Calculated properties

[rev-vdW-DF2] (101)-oriented alpha-cristobalite SiO2 with 4.9 Q3 Si-OH surface sites per nm², band of the Si-O stretch of OH bonded to Si (mixed with the motion of the slab's own bonds; bend of OH bonded to Si; 7 modes per cell) at the reacting site after the step Sn-O-H* + HfCl4 → Sn-O-HfCl3* + HCl (earlier: SnCl4 binds at O-H and loses Cl as HCl, then H2O replaces the grafted group's Cl with OH, releasing HCl (three times)), 1.6 nm² cell (remark: the product may have lower forms): mean length of the bonds involved in the stretch = 1.632 Å